With HSE, we obtain for Sr2ZnSbP (Cmc21) a calculated smallest valence-to-conduction band separation at the same k-point of 1.42 eV, a calculated Eg^SOC of 0.63 eV and a calculated direct band gap with SOC of 1.38 eV.
With HSE, we obtain for Ca5Ta4O15 (P-3c1, no. 165) a calculated smallest valence-to-conduction band separation at the same k-point of 5.32 eV, a calculated Eg^SOC of 5.19 eV and a calculated direct band gap with SOC of 5.24 eV.
Calculations on GdSbO4 (P2_1/c, no. 14) with HSE yield a calculated smallest valence-to-conduction band separation at the same k-point of 4.31 eV and a calculated Eg^SOC of 4.26 eV.
Calculations on ScInS3 (P21/m) with HSE yield a calculated smallest valence-to-conduction band separation at the same k-point of 2.81 eV and a calculated Eg^SOC of 2.75 eV.